r2SCAN+rVV10 run on (2×1) phase of H-covered Si(001), band of the bend of SiH bonded to three Si (mixed with the rock of BH2 bonded to Ge and Si; the lower in wavenumber of 2 such; one mode per cell) at the reacting site after the step BH3(g) + H* → BH2* + H2(g) (at a surface Ge atom next to Si), lateral cell size 2.4 nm² (remark: the product may have lower forms) finished: vibrational frequency in the harmonic approximation = 609 cm^-1, harmonic freq. (deuterated, H → D) = 459 cm^-1